DFT results

Task: estimate the transition-state theory on optB88-vdW//r2SCAN+rVV10 result for the reaction Hf(NMe2)4 → Hf(NMe2)3* + NMe2* (Hf(NMe2)4 = tetrakis(dimethylamido)hafnium) at a full inhibitor layer of aniline (bound by aniline → C6H6N* + ½ H2; 3.4 per nm²) on pristine W-terminated WC(0001) surface (A = 0.88 nm², P = 10 Pa) (remark: not checked against measurements; crowded by its periodic images; from a constrained structure, not a true saddle; the final products' energy is unknown; the layer has a lower form; with estimated vibrations).
Answer: common logarithm of the net per-site reaction rate in s⁻¹ at 150 °C, competition from other reactions ignored -73.2, common logarithm of the net per-site reaction rate in s⁻¹ at 250 °C, competition from other reactions ignored -60.6 and common logarithm of the net per-site reaction rate in s⁻¹ at 350 °C, competition from other reactions ignored -51.9

Q: What does transition-state theory on optB88-vdW//r2SCAN+rVV10 give for Co(CO)3(NO) adsorbed on a full inhibitor layer of (dimethylamino)trimethylsilane (bound by SiMe3(NMe2) + H* → SiC3H9* + C2H7N; 2.8 per nm²) on amorphous SiO2 with 4.1 OH/nm² (A = 1.45 nm², P = 10 Pa) (remark: not checked against measurements; one patch of a glass that a learned potential made; the slab has a lower form; with estimated vibrations)?
A: The log10(θ) at adsorption-desorption equilibrium for the intact molecule, 250 °C, reactions ignored is -7.5.

Task: estimate the transition-state theory on optB88-vdW//r2SCAN+rVV10 result for the reaction HfCl4 → HfCl3* + Cl* at a full inhibitor layer of phenol (bound by phenol → C6H5O* + ½ H2; 2.7 per nm²), less one molecule per cell, on bare W(110) surface (A = 1.48 nm², P = 10 Pa) (remark: not checked against measurements; with estimated vibrations).
Answer: k_B T² d ln k/dT for the reaction from the adsorbed state at 250 °C 0.80 eV, lg(k/s⁻¹) for the reaction starting from the adsorbed state, 250 °C 5.4, log10 of the backward rate constant (s⁻¹) at 250 °C 10.8 and lg(r_f / s⁻¹) per site, reverse reaction excluded, T = 250 °C 4.1

Task: estimate the transition-state theory on HSE06-D3(BJ)//r2SCAN+rVV10 result for the reaction O-H* + MoCl5 → O-MoCl4* + HCl at a full inhibitor layer of phenylphosphonic acid (bound by PhPO3H2 + OH* → PC6H6O3* + H2O; 3.6 per nm²) on amorphous Al2O3 with 7.2 OH/nm² (A = 1.11 nm², P = 10 Pa) (remark: not checked against measurements; a higher saddle may lie on the way; one patch of a glass that a learned potential made; the slab has a lower form; with estimated vibrations).
Answer: lg(k/s⁻¹) for the reaction starting from the adsorbed state, 400 °C -18.2

Task: estimate the HSE06-D3(BJ)//r2SCAN+rVV10 result for the reaction O-H* + HfCp(NMe2)3 → O-Hf(C5H5)(NMe2)2* + HNMe2 (HfCp(NMe2)3 = (cyclopentadienyl)tris(dimethylamido)hafnium) on (-111) facet of monoclinic HfO2 bearing 2.3 terminal and 2.3 bridging hydroxyl (OH) groups per square nanometer (slab cell with a surface area of 1.31 nm²) (remark: r2SCAN+rVV10 missed its lab check on barriers; a lower path may exist).
Answer: activation energy E_a referenced to the adsorbed state 0.23 eV and E_TS relative to the separated reactants -1.41 eV

Task: estimate the transition-state theory on optB88-vdW//r2SCAN+rVV10 result for tricarbonyl(1,3-cyclohexadiene)ruthenium adsorbed on a full inhibitor layer of pyridine (bound by pyridine → C5H4N* + ½ H2; 4.7 per nm²), less one molecule per cell, on bare Cu(111) (1.48 nm² cell) (remark: not checked against measurements; with estimated vibrations).
Answer: Arrhenius E_a for molecular desorption at 250 °C 0.74 eV, decadic logarithm of the molecular desorption rate constant in s⁻¹ at 150 °C 9.2, decadic logarithm of the molecular desorption rate constant in s⁻¹ at 250 °C 10.9 and decadic logarithm of the molecular desorption rate constant in s⁻¹ at 350 °C 12.1

Task: estimate the transition-state theory on rev-vdW-DF2//r2SCAN+rVV10 result for Mo(CO)6 adsorbed on a full inhibitor layer of 1-octanethiol (bound by OctSH → C8H17S* + ½ H2; 5.6 per nm²) on clean (100)-oriented TiN surface (A = 1.78 nm², P = 10 Pa) (remark: not checked against measurements; with estimated vibrations).
Answer: log10(θ) at adsorption-desorption equilibrium for the intact molecule, 250 °C, reactions ignored -10.9

Q: What does r2SCAN+rVV10 give for the reaction Ge-H* + aniline → Ge-NHPh* + H2 on Ge(100)-(2×1), with one H on each dimer atom (1.28 nm² cell)?
A: The bond distance of the new N-Ge bond in the final state is 1.87 Å.